Relaxed structures from a DFT study of ScI3 adsorbed on Al/Sc-terminated Al3Sc(111) precovered with 3.4 CH3CH(CH2)CH3 per nm²

They can include metastable forms and reference structures, such as a clean host or a free molecule. Learned potentials proposed many of the starting structures, and made any amorphous part.

A slab (Al48C16H36I3Sc17), relaxed in rev-vdW-DF2 with the first 32 atoms held:
120
Lattice="11.5808 0 0 -5.7904 10.0292 0 0 0 27.5" pbc="T T F"
Sc 0 0 6
Al 2.895 0 6
Sc 5.79 0 6
Al 8.686 0 6
Al -1.448 2.507 6
Al 1.448 2.507 6
Al 4.343 2.507 6
Al 7.238 2.507 6
Sc -2.895 5.015 6
Al 0 5.015 6
Sc 2.895 5.015 6
Al 5.79 5.015 6
Al -4.343 7.522 6
Al -1.448 7.522 6
Al 1.448 7.522 6
Al 4.343 7.522 6
Al 1.448 0.836 8.364
Al 4.343 0.836 8.364
Al 7.238 0.836 8.364
Al 10.133 0.836 8.364
Sc 0 3.343 8.364
Al 2.895 3.343 8.364
Sc 5.79 3.343 8.364
Al 8.686 3.343 8.364
Al -1.448 5.85 8.364
Al 1.448 5.85 8.364
Al 4.343 5.85 8.364
Al 7.238 5.85 8.364
Sc -2.895 8.358 8.364
Al 0 8.358 8.364
Sc 2.895 8.358 8.364
Al 5.79 8.358 8.364
Sc 2.89 1.635 10.715
Al 5.775 1.687 10.723
Al -1.441 4.186 10.727
Al 7.212 4.184 10.714
Al -2.876 6.681 10.718
Al 2.881 6.691 10.729
Sc 5.776 6.688 10.746
Al -1.441 9.16 10.745
Al 1.464 9.193 10.721
Al -0.015 1.642 10.823
Sc 8.699 1.706 10.775
Al 1.419 4.166 10.762
Al 4.337 4.165 10.751
Sc 0.014 6.662 10.761
Al -4.337 9.194 10.813
Al 4.357 9.18 10.823
Al 1.405 2.553 12.975
Al 7.173 2.583 12.972
Al -4.225 7.506 12.967
Al 2.889 9.965 12.986
Al 4.263 2.523 13.072
Sc 2.821 5.022 13.144
Al 5.678 5.022 13.076
Sc 8.625 4.992 13.139
Al -1.446 7.546 13.121
Al 1.513 7.616 13.074
Sc 5.82 0.078 13.159
Al -2.878 9.953 13.289
Al -0.038 5.04 13.412
Al 4.276 7.519 13.385
Sc -5.773 10.003 13.378
Al -1.35 2.558 13.488
C 2.302 0.302 15.231
H 2.189 4.885 15.248
C 1.097 5.162 15.207
H 5.997 7.137 15.202
C 5.189 7.892 15.213
H 2.628 1.356 15.324
H 9.131 1.397 15.411
C 10.209 1.638 15.362
Sc 5.705 3.297 15.423
H 5.718 8.844 15.442
H 1.224 0.342 15.496
H 10.682 0.635 15.477
H -1.078 6.978 15.527
H 0.64 4.253 15.633
H -3.507 7.558 15.635
H 2.698 8.877 15.697
H 1.44 7.196 15.829
H -1.749 9.275 15.916
I 6.37 0.633 15.971
I 7.995 4.765 15.989
C 0.903 6.313 16.217
H 3.769 6.63 16.194
C -2.76 9.482 16.302
H 1.194 2.464 16.388
H -1.107 3.53 16.393
C 4.279 7.584 16.425
C -0.542 6.712 16.452
C -0.999 2.459 16.635
C -3.432 8.155 16.554
C 3.247 8.673 16.627
H -1.097 5.89 16.93
H 3.736 9.607 16.931
H -4.438 8.312 16.95
C 0.422 2.22 17.129
H -0.584 7.582 17.125
H -2.879 7.567 17.299
H 0.546 1.164 17.412
H 2.523 8.416 17.413
H 3.551 1.195 17.544
H 8.574 2.209 17.521
C 3.187 0.167 17.647
H 2.541 5.694 17.556
C 1.476 5.944 17.591
H 5.847 6.653 17.667
C 5.04 7.393 17.743
C 9.632 2.166 17.809
I 4.488 3.762 17.791
H 0.626 2.822 18.028
H 0.946 5.066 17.994
H 5.466 8.35 18.086
H 2.23 0.2 18.192
H 9.829 1.168 18.232
H 1.334 6.77 18.307
H -1.887 9.646 18.28
H 4.345 7.047 18.523
H 9.793 2.901 18.615

A slab (Al48C16H36I3Sc17), relaxed in rev-vdW-DF2 with the first 32 atoms held:
120
Lattice="11.5808 0 0 -5.7904 10.0292 0 0 0 27.5" pbc="T T F"
Sc 0 0 6
Al 2.895 0 6
Sc 5.79 0 6
Al 8.686 0 6
Al -1.448 2.507 6
Al 1.448 2.507 6
Al 4.343 2.507 6
Al 7.238 2.507 6
Sc -2.895 5.015 6
Al 0 5.015 6
Sc 2.895 5.015 6
Al 5.79 5.015 6
Al -4.343 7.522 6
Al -1.448 7.522 6
Al 1.448 7.522 6
Al 4.343 7.522 6
Al 1.448 0.836 8.364
Al 4.343 0.836 8.364
Al 7.238 0.836 8.364
Al 10.133 0.836 8.364
Sc 0 3.343 8.364
Al 2.895 3.343 8.364
Sc 5.79 3.343 8.364
Al 8.686 3.343 8.364
Al -1.448 5.85 8.364
Al 1.448 5.85 8.364
Al 4.343 5.85 8.364
Al 7.238 5.85 8.364
Sc -2.895 8.358 8.364
Al 0 8.358 8.364
Sc 2.895 8.358 8.364
Al 5.79 8.358 8.364
Al 5.786 1.671 10.7
Sc 8.701 1.674 10.732
Al 1.454 4.188 10.721
Al 4.346 4.172 10.703
Al 7.237 4.179 10.708
Al -2.885 6.694 10.74
Al 2.866 6.694 10.746
Sc 5.78 6.699 10.728
Al -1.453 9.159 10.744
Al 1.45 9.161 10.73
Al -0.031 1.641 10.815
Sc 2.872 1.659 10.757
Al -1.439 4.18 10.78
Sc -0.011 6.657 10.807
Al -4.333 9.21 10.823
Al 4.358 9.18 10.82
Al 4.376 2.482 12.946
Al 7.253 2.557 12.953
Al 1.281 2.657 12.974
Al 5.748 5.021 12.969
Al -4.252 7.544 12.985
Al 2.859 9.932 12.968
Sc 5.817 0.062 13.153
Sc 2.942 4.956 13.16
Sc 8.6 5.034 13.193
Al 1.527 7.521 13.164
Al -1.499 7.595 13.167
Al 4.292 7.53 13.323
Sc 11.574 -0.001 13.383
Al -2.9 9.992 13.375
Al -1.45 2.562 13.573
Al -0.02 5.155 13.657
Sc 5.811 3.347 15.233
C 5.036 7.877 15.224
C 2.123 0.412 15.253
H 8.881 1.312 15.339
H 2.403 1.479 15.297
H 5.851 7.131 15.254
H 1.025 0.44 15.44
C 9.957 1.552 15.413
H 10.426 0.546 15.479
H 5.539 8.829 15.499
C -0.037 5.132 15.712
H 2.508 8.949 15.745
H -0.575 7.834 15.786
H 0.456 4.162 15.878
H -1.1 4.981 15.94
I 6.136 0.716 16.001
I 3.26 4.04 16.012
H 3.438 6.675 15.968
I 7.832 4.988 16.142
H -3.96 7.781 16.107
H -2.032 9.326 16.1
C 4.027 7.524 16.344
H 1.475 6.532 16.382
C -3.004 9.7 16.451
H -1.421 3.352 16.593
C 3.056 8.643 16.647
H 0.824 2.25 16.665
C 0.484 6.172 16.703
C 10.215 2.274 16.77
C -0.468 7.353 16.773
C -3.809 8.505 16.916
H 3.584 9.519 17.039
H -1.465 7.01 17.089
C 0.008 1.967 17.341
H -4.794 8.823 17.284
H 3.554 1.506 17.411
H 2.318 8.335 17.404
H 0.097 0.888 17.549
H 8.146 2.126 17.517
H 5.468 6.307 17.483
H -0.129 8.116 17.49
C 4.689 7.064 17.649
C 3.061 0.562 17.673
H -3.303 7.986 17.745
C 9.176 1.99 17.867
H 1.303 4.717 18.141
C 0.616 5.574 18.114
H 2.135 0.802 18.213
H 5.148 7.91 18.184
H 9.264 0.974 18.278
H 0.165 2.5 18.292
H 3.926 6.628 18.314
H 3.721 0.022 18.372
H -0.369 5.23 18.472
H 9.339 2.694 18.7
H 0.986 6.33 18.826

A slab (Al48C16H36I3Sc17), relaxed in rev-vdW-DF2 with the first 32 atoms held:
120
Lattice="11.5808 0 0 -5.7904 10.0292 0 0 0 27.5" pbc="T T F"
Sc 0 0 6
Al 2.895 0 6
Sc 5.79 0 6
Al 8.686 0 6
Al -1.448 2.507 6
Al 1.448 2.507 6
Al 4.343 2.507 6
Al 7.238 2.507 6
Sc -2.895 5.015 6
Al 0 5.015 6
Sc 2.895 5.015 6
Al 5.79 5.015 6
Al -4.343 7.522 6
Al -1.448 7.522 6
Al 1.448 7.522 6
Al 4.343 7.522 6
Al 1.448 0.836 8.364
Al 4.343 0.836 8.364
Al 7.238 0.836 8.364
Al 10.133 0.836 8.364
Sc 0 3.343 8.364
Al 2.895 3.343 8.364
Sc 5.79 3.343 8.364
Al 8.686 3.343 8.364
Al -1.448 5.85 8.364
Al 1.448 5.85 8.364
Al 4.343 5.85 8.364
Al 7.238 5.85 8.364
Sc -2.895 8.358 8.364
Al 0 8.358 8.364
Sc 2.895 8.358 8.364
Al 5.79 8.358 8.364
Al 5.786 1.684 10.711
Sc 8.687 1.657 10.701
Al 1.47 4.196 10.672
Al 4.36 4.174 10.714
Al 7.261 4.183 10.739
Al -2.896 6.685 10.741
Al -1.445 9.188 10.707
Al 1.444 9.167 10.731
Al -0.035 1.618 10.782
Sc 2.878 1.662 10.755
Sc -0.015 6.674 10.758
Al 2.865 6.696 10.755
Sc 5.775 6.682 10.787
Al -4.335 9.197 10.804
Al 4.344 9.155 10.837
Al -1.403 4.172 10.862
Al 1.313 2.645 12.908
Al 4.373 2.482 12.967
Al 7.26 2.542 12.987
Al 5.736 4.991 13.044
Al -4.251 7.538 13.004
Al -1.477 7.712 13.047
Al 2.818 9.928 12.985
Sc 2.919 4.946 13.142
Sc 5.794 0.068 13.162
Al 1.467 7.493 13.176
Al 10.048 2.396 13.28
Al 0.019 5.009 13.32
Sc -2.885 5.053 13.276
Al -2.952 9.996 13.348
Sc 5.792 10 13.335
Al 4.259 7.493 13.442
H 1.476 1.587 15.13
C -1.038 5.243 15.108
H -1.796 6.059 15.06
C 2.053 0.646 15.201
C 10.463 1.788 15.25
H -0.383 0.964 15.34
H 3.084 1.05 15.295
Sc 5.794 3.173 15.31
C 4.791 8.279 15.312
H -1.604 4.34 15.389
H 5.89 8.232 15.408
H 4.483 9.332 15.426
H 8.014 2.911 15.55
H -0.504 2.647 15.572
H 2.107 7.689 15.816
I 7.059 5.619 15.896
H 0.908 5.823 15.916
H -3.122 8.134 15.938
H 8.791 0.618 15.969
I 3.218 4.026 16.028
I 5.793 0.46 16.102
H 4.25 6.428 16.235
H -0.678 7.731 16.196
C 9.391 1.478 16.32
C -0.108 5.643 16.302
C 8.442 2.637 16.541
C 4.179 7.491 16.501
H -5.107 9.679 16.543
C -4.058 10.005 16.551
C 2.708 7.807 16.731
C -3.191 8.788 16.818
H 8.962 3.531 16.907
C -0.605 6.93 16.943
H 0.327 3.603 17.001
H 2.571 8.838 17.089
H -2.175 9.104 17.078
H 7.661 2.387 17.275
C -0.01 4.573 17.387
H -1.602 6.77 17.38
H 2.296 7.132 17.498
H 10.763 0.352 17.608
H 1.28 1.859 17.596
C 1.893 0.957 17.721
C 10 1.132 17.683
H 0.068 7.272 17.744
H 6.004 7.583 17.742
H -3.577 8.198 17.665
H 2.943 1.274 17.816
C 4.914 7.641 17.845
H -0.984 4.433 17.884
H -1.109 2.018 18.133
H 0.714 4.885 18.157
H 4.664 8.583 18.35
H 9.217 0.781 18.375
H 4.602 6.822 18.516
H 1.597 0.473 18.666

A slab (Al48C16H36I3Sc17), relaxed in rev-vdW-DF2 with the first 32 atoms held:
120
Lattice="11.5808 0 0 -5.7904 10.0292 0 0 0 27.5" pbc="T T F"
Sc 0 0 6
Al 2.895 0 6
Sc 5.79 0 6
Al 8.686 0 6
Al -1.448 2.507 6
Al 1.448 2.507 6
Al 4.343 2.507 6
Al 7.238 2.507 6
Sc -2.895 5.015 6
Al 0 5.015 6
Sc 2.895 5.015 6
Al 5.79 5.015 6
Al -4.343 7.522 6
Al -1.448 7.522 6
Al 1.448 7.522 6
Al 4.343 7.522 6
Al 1.448 0.836 8.364
Al 4.343 0.836 8.364
Al 7.238 0.836 8.364
Al 10.133 0.836 8.364
Sc 0 3.343 8.364
Al 2.895 3.343 8.364
Sc 5.79 3.343 8.364
Al 8.686 3.343 8.364
Al -1.448 5.85 8.364
Al 1.448 5.85 8.364
Al 4.343 5.85 8.364
Al 7.238 5.85 8.364
Sc -2.895 8.358 8.364
Al 0 8.358 8.364
Sc 2.895 8.358 8.364
Al 5.79 8.358 8.364
Al -0.027 1.655 10.72
Al 5.763 1.657 10.718
Al -1.45 4.197 10.732
Al 4.336 4.2 10.734
Al -2.924 6.663 10.706
Al 2.867 6.665 10.713
Sc 5.768 6.724 10.747
Al -4.351 9.216 10.73
Al 1.442 9.216 10.731
Sc 2.878 1.711 10.757
Sc 8.669 1.71 10.758
Al 1.37 4.147 10.811
Al 7.159 4.146 10.806
Sc -0.02 6.724 10.752
Al -1.525 9.163 10.8
Al 4.265 9.162 10.807
Al -4.189 7.472 13.043
Al -1.279 2.469 13.08
Al 4.509 2.469 13.08
Sc 2.872 4.907 13.107
Sc 8.661 4.905 13.094
Al -0.09 5.02 13.136
Al 5.697 5.025 13.13
Al 1.61 7.473 13.06
Sc -0.029 9.923 13.09
Sc 5.76 9.922 13.104
Al -2.987 10.022 13.115
Al 2.802 10.022 13.127
Al -1.459 7.439 13.347
Al 1.447 2.418 13.405
Al 7.234 2.424 13.387
Al 4.341 7.442 13.386
C -0.749 8.319 15.135
C 2.047 3.429 15.173
C 7.833 3.446 15.15
H 2.595 4.409 15.181
H 8.415 4.407 15.162
C 5.071 8.358 15.154
H -0.064 9.211 15.15
H 5.68 9.305 15.164
H -0.08 7.511 15.5
H 5.807 7.604 15.503
H 3.483 1.849 15.628
H 9.251 1.854 15.618
H 1.066 3.704 15.605
H 6.858 3.747 15.577
H -3.105 6.881 15.782
H -2.552 9.312 15.832
H 2.971 6.642 15.926
H 3.171 9.133 15.863
H 6.939 1.042 16.132
H 1.202 1.019 16.238
C 2.79 2.516 16.185
C 8.543 2.513 16.164
C -1.815 8.582 16.22
C 4.014 8.537 16.27
H 4.397 3.929 16.622
C -2.562 7.315 16.637
H -1.443 3.915 16.676
C 3.463 7.193 16.745
C 1.787 1.641 16.936
C 7.519 1.624 16.869
H -1.862 6.548 17.01
H 4.276 6.558 17.138
H 5.067 0.196 17.224
H 10.717 0.289 17.157
C 3.636 3.341 17.161
C 9.359 3.318 17.18
H -3.298 7.528 17.429
C -1.136 9.229 17.435
H 6.813 2.239 17.453
H 1.08 2.267 17.506
C 4.612 9.306 17.454
H 8.003 0.919 17.561
H 2.726 7.329 17.55
H 2.286 0.971 17.654
H 3.003 4.042 17.73
H 8.71 4.011 17.742
H -0.253 8.6 17.71
H 4.155 2.692 17.886
H 9.855 2.658 17.909
H 5.497 8.779 17.852
H -1.877 9.368 18.26
H 3.885 9.4 18.277
I 0.332 5.773 19.274
Sc -0.798 8.138 19.814
I 0.874 9.989 20.725
I -3.278 8.142 20.789

A slab (Al48C16H36I3Sc17, net moment 0.2 μB), relaxed in rev-vdW-DF2 with the first 32 atoms held:
120
Lattice="11.5808 0 0 -5.7904 10.0292 0 0 0 32.5" pbc="T T F"
Sc 0 0 6
Al 2.895 0 6
Sc 5.79 0 6
Al 8.686 0 6
Al -1.448 2.507 6
Al 1.448 2.507 6
Al 4.343 2.507 6
Al 7.238 2.507 6
Sc -2.895 5.015 6
Al 0 5.015 6
Sc 2.895 5.015 6
Al 5.79 5.015 6
Al -4.343 7.522 6
Al -1.448 7.522 6
Al 1.448 7.522 6
Al 4.343 7.522 6
Al 1.448 0.836 8.364
Al 4.343 0.836 8.364
Al 7.238 0.836 8.364
Al 10.133 0.836 8.364
Sc 0 3.343 8.364
Al 2.895 3.343 8.364
Sc 5.79 3.343 8.364
Al 8.686 3.343 8.364
Al -1.448 5.85 8.364
Al 1.448 5.85 8.364
Al 4.343 5.85 8.364
Al 7.238 5.85 8.364
Sc -2.895 8.358 8.364
Al 0 8.358 8.364
Sc 2.895 8.358 8.364
Al 5.79 8.358 8.364
Al -0.004 1.676 10.735
Al 5.773 1.694 10.703
Al -1.42 4.164 10.728
Al -2.865 6.678 10.716
Sc 5.8 6.74 10.692
Al -4.304 9.209 10.733
Al -1.476 9.173 10.749
Al 1.447 9.219 10.725
Sc 2.921 1.695 10.775
Sc 8.646 1.699 10.752
Al 1.429 4.165 10.764
Al 4.319 4.214 10.802
Al 7.182 4.173 10.787
Sc 0.032 6.698 10.791
Al 2.884 6.709 10.838
Al 4.3 9.19 10.799
Sc 5.772 0.014 13.008
Al 5.712 5.079 13.034
Al -4.169 7.468 12.994
Al -1.368 2.429 13.09
Al 1.339 2.463 13.101
Al -0.085 4.869 13.126
Sc 8.671 4.926 13.078
Sc 5.802 9.94 13.095
Al 2.816 10.027 13.145
Sc 2.844 4.976 13.24
Al -1.448 7.518 13.214
Al -2.864 9.973 13.183
Al 4.411 7.51 13.32
Al 4.377 2.516 13.415
Al 7.175 2.521 13.371
Al 1.464 7.569 13.396
C 5.434 8.34 15.047
H 6.325 9.026 14.967
C 7.822 3.603 15.121
H 8.22 4.656 15.128
C 3.707 3.275 15.256
H 3.174 4.254 15.339
C 1.651 6.734 15.298
H 5.952 7.392 15.305
H 1.835 5.638 15.37
H 2.363 1.568 15.453
H 9.401 2.171 15.565
H 6.823 3.767 15.568
H 0.208 9.106 15.553
H 4.675 3.505 15.739
H 2.548 7.207 15.724
H -0.477 6.688 15.762
H 3.599 9.078 15.978
C 2.944 2.243 16.121
C 8.669 2.789 16.127
H -0.463 0.842 16.185
H 4.67 0.923 16.23
C 0.462 7.042 16.239
H 7.191 1.192 16.258
C 4.626 8.799 16.291
H 1.155 3.431 16.473
H -1.435 4.356 16.465
C 0.335 8.54 16.496
C 11.068 0.011 16.91
C 3.921 1.369 16.902
C 7.778 1.84 16.926
H 4.175 6.737 16.903
C -2.113 3.713 17.049
H 1.241 8.926 16.992
C 1.933 2.908 17.053
H -0.53 8.761 17.137
H -5.273 9.806 17.229
C 4.552 7.678 17.334
H 3.399 0.551 17.422
H 7.071 2.414 17.55
H 0.618 5.235 17.472
H 8.371 1.198 17.594
H 8.793 4.369 17.625
C 0.605 6.325 17.589
H 4.458 1.966 17.659
H 1.431 2.166 17.693
H 2.43 3.643 17.708
H 5.555 7.48 17.746
H 10.515 0.362 17.795
H -1.505 3.138 17.765
H 1.543 6.625 18.084
H 3.894 7.955 18.173
H -0.23 6.586 18.259
I -3.149 7.815 19.509
Sc -2.871 7.882 22.181
I -0.428 7.981 23.207
I 6.556 7.888 23.728

A slab (Al48C16H36Sc16), relaxed in rev-vdW-DF2 with the first 32 atoms held:
116
Lattice="11.5808 0 0 -5.7904 10.0292 0 0 0 27.5" pbc="T T F"
Sc 0 0 6
Al 2.895 0 6
Sc 5.79 0 6
Al 8.686 0 6
Al -1.448 2.507 6
Al 1.448 2.507 6
Al 4.343 2.507 6
Al 7.238 2.507 6
Sc -2.895 5.015 6
Al 0 5.015 6
Sc 2.895 5.015 6
Al 5.79 5.015 6
Al -4.343 7.522 6
Al -1.448 7.522 6
Al 1.448 7.522 6
Al 4.343 7.522 6
Al 1.448 0.836 8.364
Al 4.343 0.836 8.364
Al 7.238 0.836 8.364
Al 10.133 0.836 8.364
Sc 0 3.343 8.364
Al 2.895 3.343 8.364
Sc 5.79 3.343 8.364
Al 8.686 3.343 8.364
Al -1.448 5.85 8.364
Al 1.448 5.85 8.364
Al 4.343 5.85 8.364
Al 7.238 5.85 8.364
Sc -2.895 8.358 8.364
Al 0 8.358 8.364
Sc 2.895 8.358 8.364
Al 5.79 8.358 8.364
Sc 2.923 1.628 10.733
Al 5.793 1.709 10.747
Sc 8.695 1.701 10.735
Al -1.452 4.177 10.7
Al 7.191 4.165 10.749
Al -2.884 6.7 10.718
Al 2.886 6.688 10.723
Al 1.446 9.186 10.711
Al -0.013 1.651 10.801
Al 1.426 4.142 10.762
Al 4.353 4.168 10.766
Sc 0.01 6.642 10.771
Sc 5.782 6.689 10.763
Al -1.469 9.148 10.757
Al -4.37 9.201 10.784
Al 4.311 9.169 10.824
Sc 5.757 0.028 13.043
Al 1.441 2.506 12.977
Sc -2.897 5.021 13.004
Al -4.218 7.535 13.03
Al 2.749 10.01 13.013
Sc 2.834 5.031 13.093
Al 1.508 7.616 13.106
Al 4.374 2.572 13.152
Al 7.203 2.556 13.188
Al 5.756 4.998 13.24
Al -1.447 7.522 13.162
Sc 11.481 0.018 13.271
Al -1.462 2.566 13.319
Al -0.029 4.989 13.423
Al 4.296 7.508 13.358
Al -2.922 10.011 13.454
C 10.46 1.505 15.126
H -0.045 1.221 15.233
H 2.277 4.791 15.17
C 1.162 4.95 15.203
H 6.102 7.383 15.167
C 5.221 8.058 15.174
H 9.865 0.597 15.32
H -0.303 9.388 15.251
H 5.651 9.047 15.446
C 2.709 0.328 15.496
H 2.828 1.423 15.625
H 0.823 3.963 15.569
H 1.681 0.095 15.828
H -1.129 6.505 15.821
H 8.061 2.775 15.851
H 5.304 0.997 16.022
H -1.147 3.502 15.977
H 1.351 6.948 15.994
H 2.668 8.95 15.962
H 3.817 6.689 16.059
C -0.65 9.944 16.153
C -1.4 2.479 16.305
C 0.939 5.979 16.333
H -2.261 8.533 16.293
C 4.35 7.605 16.375
C -2.118 9.62 16.438
C 8.703 2.492 16.701
C -0.531 6.198 16.694
C 3.312 8.639 16.802
H 0.016 9.594 16.959
H 8.374 1.502 17.055
H -0.982 5.279 17.101
H 3.808 9.535 17.204
H 0.553 2.188 17.256
H 5.951 6.428 17.29
H 2.766 5.365 17.393
C -0.517 2.147 17.515
H 8.526 3.218 17.511
H -0.625 6.98 17.464
C 1.697 5.532 17.593
C 5.249 7.233 17.561
H 2.665 8.239 17.598
H 10.852 1.134 17.895
H 5.843 8.105 17.883
C -2.451 9.944 17.902
H 1.278 4.585 17.968
H 3.487 0.989 18.104
H -3.501 9.701 18.13
H -0.697 2.856 18.34
H 1.61 6.277 18.401
H 4.653 6.893 18.423
H -1.811 9.377 18.598
